Computed values

Q: What does LAK on r2SCAN geometries give for an In atom (bonded to 6 O; 2.50 Å from the defect) at an O vacancy holding two H (charge +2; as one H on metal and a hydroxyl; the missing O was bonded to 2 Ga and 1 Zn; nearest metals Ga at 2.0 Å, Zn at 2.1 Å, Ga at 2.5 Å, Ga at 3.1 Å and In at 3.4 Å) in amorphous InGaZnO4 (remark: such values missed their lab check, which had only other elements; a learned potential made the glass)?
A: The ¹¹⁵In quadrupolar coupling constant C_Q is 123 MHz.